We ran a mean-field microkinetic model on r²SCAN+rVV10//rev-vdW-DF2 (worse than guessing on published processes) on Ru thermal ALD on Ru(10-11) with Ru(acac)2(CO)2 as precursor and Al(CH3)3 as co-reactant (doses: 10 Pa for 2 s then 100 Pa for 10 s, with 5 s purges, acac: acetylacetonate) (remark: this model missed its lab check; the precursor already loosens a ligand as it lands; the model has no sink for the precursor's carbon, so any that stays limits growth; no growth of Ru, with solid C favoured; that may be false, as this functional puts deposition too far uphill) and found that its net growth per cycle (GPC) of Ru at 300 °C is 0.00 atoms/nm² and its net growth per cycle (GPC) of Ru at 400 °C is 0.00 atoms/nm².